{"formula": "Cu11In9", "sg": "P2/m", "case": "point defect Pb_In (site 1 of 5), on 1 of 18 sublattice sites", "xc": "BLYP", "remark": "doubtful: it includes the strain energy of another functional's geometry", "substitutional energy [eV]": 0.5}
{"formula": "Ti4VGe3", "sg": "I4/mcm", "case": "(100)-oriented surface, 9.9 Å thick film", "xc": "GGA-PBEsol", "WF [eV]": 4.0}
{"formula": "Fe5Co6Ga", "sg": "Immm", "xc": "WC", "mean density of states in a window of roughly ±0.4 eV centred on EF [states/eV per atom]": 0.819, "spin polarization near the Fermi level [%]": -57.31, "maximum atom-resolved spin moment [μB]": 2.703}
{"formula": "BiGaO3", "sg": "Pcca", "case": "Hf substituting for Bi, 1 in 8", "xc": "HSE", "theoretical widest band gap in the vicinity of the Fermi level [eV]": 1.625, "theoretical energy separation between the highest filled and lowest empty states [eV]": 1.050, "total magnetic moment per cell [μB]": 1, "maximum atom-resolved spin moment [μB]": 0.121}
{"formula": "Mo2Ru5", "sg": "R-3m", "case": "(11-20) surface, 4.0 Å film", "xc": "GGA-PBEsol", "mean density of states in a window of roughly ±0.2 eV centred on EF [states/eV per atom]": 1.449}
{"formula": "TbRh3B2", "sg": "P6/mmm", "case": "point defect Cl_B, on 1 of 12 sublattice sites", "xc": "PET-OMat-S (machine-learned potential)", "substitutional energy [eV]": 1.9}
{"formula": "Pd3Sn", "sg": "I4/mmm", "case": "(100)-oriented surface, 6.1 Å thick film", "xc": "HSE", "mean density of states in a window of roughly ±0.2 eV centred on EF [states/eV per atom]": 0.251}
{"formula": "MoPt", "sg": "P4/mmm", "xc": "r2SCAN+SOC", "mean density of states in a window of roughly ±0.2 eV centred on EF [states/eV per atom]": 0.778, "average Fermi velocity [10⁵ m/s]": 4.580}
{"formula": "MgPt5As", "sg": "P4/mmm", "case": "point defect Si_As, on 1 of 4 sublattice sites", "xc": "MS0", "substitutional energy [eV]": -0.8}
{"formula": "Hf2TaSSe5", "case": "Bi substituting for Ta in a sheet, 1 in 5", "xc": "BEEF-vdW", "remark": "doubtful: it includes the strain energy of another functional's geometry", "substitutional energy [eV]": 1.4}
{"formula": "Sc6CN2", "sg": "C2/m", "case": "(100)-oriented surface, 20.6 Å thick film", "xc": "HSE", "mean density of states in a window of roughly ±0.2 eV centred on EF [states/eV per atom]": 0.475}
{"formula": "Sc2InGa2N5", "sg": "C2/m", "case": "(100) surface, 10.4 Å film", "xc": "r²SCAN", "specific surface energy [J/m2]": 1.6}
{"formula": "MgCd2Zn2O5", "sg": "Cm", "case": "point defect Hg_Zn (site 2 of 2), on 1 of 6 sublattice sites", "xc": "r²SCAN", "substitutional energy [eV]": 2.8}
{"formula": "La4PtSeS2", "sg": "P2/m", "case": "P substituting for S (site 1 of 2), 1 in 8", "xc": "SCAN+rVV10", "mean density of states in a window of roughly ±0.4 eV centred on EF [states/eV per atom]": 0.662}
{"formula": "MnCoNi2Al4", "sg": "P4/mmm", "xc": "RPA@PBEsol", "remark": "doubtful: it includes the strain energy of another functional's geometry", "energy of mixing ΔE_mix (reference states: MnNiAl2 and CoNiAl2, both in space group P4/mmm) [meV atom⁻¹]": 19.81}
{"formula": "PtGeSb", "sg": "P2_1/c", "case": "(001)-oriented surface, 8.8 Å thick film", "xc": "r²SCAN", "WF [eV]": 4.8}
{"formula": "WMo2CrN4", "sg": "P-6m2", "case": "neutral point defect V_Mo, 32-atom host supercell", "xc": "r2SCAN+SOC", "mean density of states in a window of roughly ±0.4 eV centred on EF [states/eV per atom]": 0.504}
{"formula": "ScV2", "sg": "I4/mmm", "case": "(110)-oriented surface, 9.0 Å thick film", "xc": "r²SCAN", "WF [eV]": 4.0}
{"formula": "BaMg2LaCo", "sg": "P4/mmm", "case": "neutral Mg vacancy, 30-atom cell, from the pure elements", "xc": "PET-OMat-S (machine-learned potential)", "formation enthalpy [eV]": 1.4}
{"formula": "LaNb2O6", "sg": "C2/m", "case": "(110) surface, 11.0 Å film", "xc": "HSE", "mean density of states in a window of roughly ±0.2 eV centred on EF [states/eV per atom]": 0.187}
{"formula": "CuGe3As4", "sg": "Pmn2_1", "case": "point defect Sb_As (site 1 of 3), on 1 of 16 sublattice sites", "xc": "r²SCAN", "substitutional energy [eV]": 0.4}
{"formula": "CdHg4STe4", "sg": "Imm2", "case": "(100) surface, 9.0 Å film", "xc": "PET-OMat-S (machine-learned potential)", "specific surface energy [J/m2]": 0.1}
{"formula": "Zr2V3Ir", "sg": "R-3m", "xc": "PET-MAD-S 1.6 (machine-learned potential)", "bulk modulus B0 [GPa]": 136}
{"formula": "ZnCd3Se4", "sg": "P-43m", "case": "vanadium dopant on a zinc site, on 1 of 4 sublattice sites", "xc": "r²SCAN", "cell parameter a [angstrom]": 6.037, "mean dopant–neighbour distance over the 4 closest atoms [angstrom]": 2.516, "volume change per atom [%]": 0.786}